Calculated properties

Task: estimate the r2SCAN result for eta-Zr$_{3}$V$_{3}$O.
Answer: compression modulus 136 GPa

Task: estimate the r2SCAN result for the (01$\bar{1}$2) surface plane of ZnHfN$_{2}$ (R$\bar{3}$m).
Answer: surface energy 1.0 J m⁻²

Q: What does r2SCAN give for SnSe (P2$_{1}$/m)?
A: The G is 14 GPa and the Young's modulus E is 36 GPa.
Experiment gives SnSe (Pnma) a shear modulus of 9.7 GPa (ultrasonic pulse echo) and a Young's modulus of 26.4 GPa (ultrasonic pulse echo).

Q: What does r2SCAN give for Fe$_{3}$RuO$_{6}$ (R3)?
A: The net spin moment is 0.4 μB per atom.

Task: estimate the r2SCAN result for MgSi$_{2}$B$_{2}$O$_{8}$ (Pnma).
Answer: optical dielectric constant 2.68, lowest zone-center optical phonon frequency 107 cm^-1, highest Γ-point phonon frequency including LO–TO splitting 1338 cm^-1 and mean polar phonon frequency 330 cm^-1

Q: What does r2SCANh give for CsZr$_{2}$Ti$_{3}$NbO$_{13}$ (P$\bar{1}$)?
A: The volume per atom is 17 Å³ per atom.

Task: estimate the r2SCAN result for SrY2B15H2 (I4/mmm).
Answer: net spin moment 0.0 μB per atom

Task: estimate the r2SCAN result for the (110) surface plane of OsSiS (Pmn2$_{1}$).
Answer: E$_{vac}$ − E$_{VBM}$ 4.9 eV